DFT results

compound, symmetry, system, theory, remark, result
HfSSe, -, sheet, PBE, -, E_vac − E_VBM 5.9 eV
In2S3, -, "sheet, on the lattice of Sb2S3", PBE+D4, -, electron affinity (EA) 4.4 eV
WMoSe2Te2, "P3m1, No. 156", "+2% biaxial strain in the (0001) plane, other dimensions held", HSE06@PBE, "doubtful: the step to a band edge, which was taken from another method's bands, may not hold here", calculated band gap 1.0 eV
Pb2HfSnO6, "Pmm2, No. 25", +2.4% biaxial strain in the (001) plane, PBEsol, -, calculated band gap 2.2 eV
MgZnBr4, "P2/m, No. 10", -, PBE+D3(BJ), -, formation energy per atom -1.4 eV/atom
MgY2NiLi, "Cmmm, No. 65", -, PBEsol, -, cell volume per atom 23 A^3/atom
Sr2ScTaO6, Amm2, -, vdW-DF, doubtful: it includes the strain energy of another functional's geometry, formation energy per atom -3.4 eV/atom
rutile tin(IV) oxide, "P42/mnm, No. 136", +1.5% uniaxial strain along [001], PBE, -, ΔE vs. the undeformed cell 2.334 meV/atom; uniaxial stress σ (positive in tension) 4.021 GPa